Simulation summary

r2SCANh run on orthorhombic MgHgO2 (space group #59) (remark: doubtful) finished: calculated energy gap = 0.55 eV
TM run on orthorhombic Pb2MgSSe2 (space group #44), -0.75% uniaxial strain along [100] finished: calculated energy gap = 0.39 eV
DFT (PBEsol) run on CrCoGe (space group P63/mmc) finished: E_f = -0.12 eV per atom
r2SCAN+D3(BJ) run on rhombohedral InS (space group #166), -3% biaxial strain in the (0001) plane finished: lowest optical-branch frequency at the BZ center (negative for an imaginary mode) = 48.23 cm^-1